Computed values

According to rev-vdW-DF2, the reaction Mo(CH2CHCH2)Cp(CO)2* → MoCp(CO)2* + CH2CHCH2* on Mo(110) precovered with 4.6 NH per nm² (1.75 nm² surface supercell) (remark: the barrier may be too high, as the path starts above the reactants' lowest state; the saddle has no imaginary mode on a rigid slab) has a d(Mo–C) at the transition state for the bond being cleaved of 3.31 Å, a net adsorbate charge at the transition state from Bader analysis of -2.65 e and a ZPVE correction to the forward barrier height of 0.04 eV.